Simulation summary

TaNb2O6 (P21/c) by HSE -> total magnetic moment per atom 0.00 μ_B/atom
(211) Cr8 Re1 surface (I4/mmm, No. 139) by r²SCAN -> E_vac − EF 4.24 eV
Ga1 P1 S1 Zn1 (R3m, No. 160) by r2SCANh, of the electrons alone, at long wavelengths -> linear birefringence 0.059, refr. index 2.628
Al1 H5 Mg1 (C2221, No. 20) by r2SCAN+rVV10 -> lattice contribution to the thermal conductivity at 300 K, maximized over direction (Boltzmann equation, r2SCAN functional) 22.21 W/(m K)
CsGeB3O7 (Pna21) by r²SCAN -> shear modulus μ 20 GPa, E-modulus 50 GPa
tristrontium silicate (Sr3SiO5) (I4/mcm, No. 140) by r²SCAN -> B0 95 GPa
Al2 Fe5 Si1 (I4/mmm, No. 139) by Meep, on r2SCAN -> extinction ratio of the wire grid at 365 nm 26.1 dB, transmission of the wire grid at 365 nm 66 %
tolovkite (IrSbS) (P213, No. 198) by r²SCAN -> computed energy band gap 1.72 eV
hexagonal Bi2Ge2Te5 by r2SCAN+rVV10, harmonic -> r2SCAN frequency of the lowest optical mode at Γ (negative values denote imaginary frequencies) -53 1/cm, r2SCAN frequency of the highest-lying Γ phonon before the LO-TO correction 159 1/cm, r2SCAN minimum phonon frequency ω_min over cell-doubling modes (< 0 if imaginary) -43 1/cm, frequency of the most unstable phonon mode from r2SCAN (negative, or 0 if all modes are stable) -53 1/cm, ω_max (r2SCAN) 159 1/cm
scandium oxide (Sc2O3) (R-3c, No. 167) by HSE -> largest eigenvalue of the κl tensor at 300 K (HSE06 + BTE) 15.65 W/(m K)
Cu1 Ni3 (I4/mmm, No. 139) by r²SCAN -> total magnetic moment per atom 0.48 μ_B/atom
As4 Pd7 Pr3 (C2/m, No. 12) by r²SCAN -> cell volume per atom 18.8 Å3/atom
MnInAlS4 (I-4) by r²SCAN -> shear modulus μ 20 GPa, E-modulus 52 GPa
Mg2Ga2Te2Se3 (P-3m1) by an optimally tuned hybrid with spin-orbit coupling -> computed energy band gap 1.97 eV
Al3 Cl12 Ho1 (P3112, No. 151) by DD-RSH-CAM (remark: 4f levels left out) -> computed energy by which the lowest direct gap exceeds the band gap with the DD-RSH-CAM functional 0.00 eV
kyanite (Al2SiO5) (P-1) by r2SCAN+rVV10 -> formation energy -3.26 eV per atom [expt.: formation enthalpy -2594.3 kJ/mol (kyanite, 298 K)]